Simulation summary

chalcopyrite cadmium tin arsenide (#122); HSE06; calculated electronic band gap 0.21 eV; vs measured: band gap = 0.26 eV (chalcopyrite)
BaRuO4 (P21/c); r²SCAN; density 4.85 g/cc; decomposition energy ΔEd (compound minus competing phases) 2 meV/atom; E_coh per atom 5.09 eV/atom
Rb2Mg2S3 (#12); r2SCAN+rVV10; magnetic moment 0.00 μ_B/atom
BaMgO2 (#152); diffusion Monte Carlo on cohesion (with LDA's fixed nodes, against r2SCAN); DMC correction to the cohesive energy -0.15 eV/atom